Simulation summary

MgTaPd₁₄ in P4/mmm by DFT-r2SCAN => field gradient Vzz (Mg) -0.10 ×10²¹ V/m², field gradient's asymmetry (Mg) 0.00, quadrupole coupling size (Mg) 0.492 MHz, highest NQR line (Mg) 0.148 MHz, field gradient Vzz (Ta) -5.83 ×10²¹ V/m², field gradient's asymmetry (Ta) 0.00
YMg2Ag2Sn2 in R-3m by DFT-r2SCAN => field gradient Vzz (Mg) 0.43 ×10²¹ V/m², field gradient's asymmetry (Mg) 0.00, quadrupole coupling size (Mg) 2.07 MHz, highest NQR line (Mg) 0.620 MHz, field gradient Vzz (Ag) -0.49 ×10²¹ V/m², field gradient's asymmetry (Ag) 0.00
Tl₃YI₆ in C2 by r2SCAN+rVV10 => field gradient Vzz (Y) 0.47 ×10²¹ V/m², field gradient's asymmetry (Y) 0.26
Sr₃AuIn₃Ge₂ in P6̄2m by DFT-r2SCAN => field gradient Vzz (Sr) -1.52 ×10²¹ V/m², field gradient's asymmetry (Sr) 0.93, quadrupole coupling size (Sr) 11.2 MHz, highest NQR line (Sr) 1.73 MHz, field gradient Vzz (In) -7.19 ×10²¹ V/m², field gradient's asymmetry (In) 0.02
Na₃Li₂TcO₆ in C2/m by DFT-r2SCAN => field gradient Vzz (Li) 0.043 ×10²¹ V/m², field gradient's asymmetry (Li) 0.46, quadrupole coupling size (Li) 0.041 MHz, highest NQR line (Li) 0.021 MHz, field gradient Vzz (Tc) -2.08 ×10²¹ V/m², field gradient's asymmetry (Tc) 0.70
Sr2RhZn in Amm2 by DFT-r2SCAN => field gradient Vzz (Rh) 2.72 ×10²¹ V/m², field gradient's asymmetry (Rh) 0.45, field gradient Vzz (Zn) -6.47 ×10²¹ V/m², field gradient's asymmetry (Zn) 0.61, quadrupole coupling size (Zn) 19.1 MHz, highest NQR line (Zn) 5.39 MHz
TiVW₁₄ in Cmmm by DFT-r2SCAN => field gradient Vzz (V) -0.76 ×10²¹ V/m², field gradient's asymmetry (V) 0.73, quadrupole coupling size (V) 0.957 MHz, highest NQR line (V) 0.194 MHz
NiTa2O6 in P42/mnm by r2SCAN+U => field gradient Vzz (Ni) 0.97 ×10²¹ V/m², field gradient's asymmetry (Ni) 0.33, quadrupole coupling size (Ni) 3.78 MHz, highest NQR line (Ni) 1.93 MHz, field gradient Vzz (Ta) 8.83 ×10²¹ V/m², field gradient's asymmetry (Ta) 0.90
MgPd₂Al in P4/mmm by DFT-r2SCAN => field gradient Vzz (Mg) -0.16 ×10²¹ V/m², field gradient's asymmetry (Mg) 0.00, quadrupole coupling size (Mg) 0.773 MHz, highest NQR line (Mg) 0.232 MHz, field gradient Vzz (Pd) 1.15 ×10²¹ V/m², field gradient's asymmetry (Pd) 0.00
C₂₆H₂₄CdF₂N₈O₁₀ in P1̄ by r2SCAN+rVV10 => field gradient Vzz (Cd) -10.0 ×10²¹ V/m², field gradient's asymmetry (Cd) 0.56, field gradient Vzz (F) 28.7 ×10²¹ V/m², field gradient's asymmetry (F) 0.07
NaAgZn2Cl6 in C2/c by r2SCAN+rVV10 => field gradient Vzz (Zn) -3.33 ×10²¹ V/m², field gradient's asymmetry (Zn) 0.71, quadrupole coupling size (Zn) 9.83 MHz, highest NQR line (Zn) 2.73 MHz
CsAgCoCl₄ in P2₁/m by r2SCAN+U+rVV10 => field gradient Vzz (Co) -0.23 ×10²¹ V/m², field gradient's asymmetry (Co) 0.08, quadrupole coupling size (Co) 2.34 MHz, highest NQR line (Co) 0.501 MHz